Simulation summary

formula & case & functional & remark & result \\
\hline
RuO$_3$(OH) adsorbed on the Ru (0001) facet & - & r2SCAN+rVV10//rev-vdW-DF2 & the same calculation in rev-vdW-DF2 missed its lab check; some starts fell apart, so it may be short-lived & formation energy relative to Ru(s), H$_2$O(g) and H$_2$(g) 0.84 eV \\
polar orthorhombic (Pca21) Hf$_{0.5}$Zr$_{0.5}$O$_2$ with Nd on 18.8% of the cation sites and compensating vacancies on 4.69% of the O sites & zero pressure, one Hf$_{13}$Zr$_{13}$Nd$_6$O$_{61}$ SQS & r2SCAN+rVV10 & the polar phase is strongly distorted & Nd effective coordination number 7.2; mean bond length at Nd sites 2.388 Å; Hf effective coordination number 6.5; mean bond length at Hf sites 2.129 Å; Zr effective coordination number 6.4; mean bond length at Zr sites 2.140 Å \\
amorphous InGaO_x (In/Ga = 1/2) & O atom (bonded to 2 In and 2 Ga; 3.23 Å from the defect) at interstitial H (charge -1; as H on metal; nearest metals In at 1.8 Å, In at 2.0 Å, Ga at 2.8 Å, In at 3.0 Å and In at 3.6 Å) & r2SCAN meta-GGA & such values missed their lab check; a learned potential made the glass; usually not the lowest form at this charge; includes a lasting rearrangement of the glass & C_Q(¹⁷O) 2.88 MHz; asymmetry η$_Q$ of the quadrupole coupling tensor 0.50 \\
gas-phase reaction SiCl3(NHMe) → SiHCl3 + HN=CH2 & - & PBE0-D3(BJ) & not checked against measurements & ΔH(298 K) of reaction 193.4 kJ/mol; entropy of reaction, ΔS$_{rxn}$ (T = 298 K, P = 1 bar) 147 J/(mol K) \\